We ran PBE0-D3(BJ)//ωB97X-D3(BJ) on the process e⁻ + Mo(CO)₄(NH₃) → Mo(CO)₃(NH₃)⁻ + CO (DEA, gas phase) (remark: not checked against measurements) and found that its thermochemical threshold energy at 0 K is 0.83 eV. We ran PBE0-D3(BJ)//ωB97X-D3(BJ) on the gas-phase dissociative electron attachment e⁻ + AlEt → Al + C2H5⁻ (remark: not checked against measurements) and found that its thermochemical threshold energy at 0 K is 3.02 eV. We ran ωB97M-V//ωB97X-D3(BJ) on the gas-phase ion-pair formation e⁻ + AlH2(NEtMe) → AlH2⁻ + NEtMe⁺ (rearranged) + e⁻ (remark: not checked against measurements) and found that its thermochemical threshold energy at 0 K is 8.16 eV. We ran ωB97M-V//ωB97X-D3(BJ) on the gas-phase dissociative electron attachment e⁻ + GeMe2(SiH3) → GeMe2 + SiH3⁻ (remark: not checked against measurements; a structure keeps a stray imaginary mode) and found that its thermochemical threshold energy at 0 K is 0.42 eV. When the gas-phase dissociative ionization e⁻ + ZrCpMe → ZrCp⁺ + CH3 + 2 e⁻ is calculated with B2GP-PLYP-D3(BJ)//ωB97X-D3(BJ) (remark: not checked against measurements), the thermochemical threshold energy at 0 K is 8.48 eV. We ran ωB97M-V//ωB97X-D3(BJ) on the gas-phase electron-impact dissociative ionization e + IrH(PF₃)₄ → Ir(PF₃)₄⁺ + H + 2e (remark: not checked against measurements) and found that its thermochemical threshold energy at 0 K is 10.61 eV. When the gas-phase electron-impact dissociative ionization e + IrOCl₂ → IrCl₂⁺ + O + 2e is calculated with r2SCAN-D4//ωB97X-D3(BJ) (remark: not checked against measurements), the thermochemical threshold energy at 0 K is 14.37 eV. We ran r2SCAN-D4//ωB97X-D3(BJ) on the gas-phase dissociative ionization e⁻ + InEt2 → InEt + C2H5⁺ + 2 e⁻ (remark: not checked against measurements) and found that its thermochemical threshold energy at 0 K is 9.18 eV. We ran PBE0-D3(BJ)//ωB97X-D3(BJ) on the gas-phase dissociative ionization e⁻ + Hf(NMe2)3(OH) → Hf(NMe2)2(OH) + NMe2⁺ + 2 e⁻ (remark: not checked against measurements; a ground state's spin is unsure; the ion is taken intact, though it has a lower isomer) and found that its thermochemical threshold energy at 0 K is 12.60 eV. We ran CCSD(T)//ωB97X-D3(BJ) on the ionizing electron–Y(SiH₃)₃ collision producing Y(SiH₃)₂ + SiH₃⁺ + 2e in the gas phase (remark: not checked against measurements) and found that its thermochemical threshold energy at 0 K is 10.61 eV. When the NbCl₄(CO) + Cl⁻ channel of DEA to gaseous NbCl₅(CO) is calculated with B2GP-PLYP-D3(BJ)//ωB97X-D3(BJ) (remark: not checked against measurements), the thermochemical threshold energy at 0 K is -0.53 eV. We ran ωB97M-V//ωB97X-D3(BJ) on the gas-phase dissociative ionization e⁻ + SiH(OH) → Si(OH)⁺ + H + 2 e⁻ (remark: not checked against measurements) and found that its thermochemical threshold energy at 0 K is 9.60 eV. We ran PBE0-D3(BJ)//ωB97X-D3(BJ) on the ionizing electron–HfF(OH)₃ collision producing HfF(OH)₂ + OH⁺ + 2e in the gas phase (remark: not checked against measurements) and found that its thermochemical threshold energy at 0 K is 18.48 eV. When the ionizing electron–Fe(CO) collision yielding CO⁺ + Fe + 2e in the gas phase is calculated with ωB97M-V//ωB97X-D3(BJ) (remark: not checked against measurements; a ground state's spin is unsure; the neutral has a lower form), the thermochemical threshold energy at 0 K is 14.12 eV. We ran B2GP-PLYP-D3(BJ)//ωB97X-D3(BJ) on the gas-phase electron-impact dissociative ionization e + HfH₃Cl → HfH₃⁺ + Cl + 2e (remark: not checked against measurements) and found that its thermochemical threshold energy at 0 K is 12.95 eV. When Cl⁻ formation from gaseous MoF₄Cl₂ by electron-induced ion-pair dissociation, leaving MoF₄Cl⁺ is calculated with CCSD(T)//ωB97X-D3(BJ) (remark: not checked against measurements; some of this molecule's thresholds have a large triples correction), the thermochemical threshold energy at 0 K is 8.02 eV.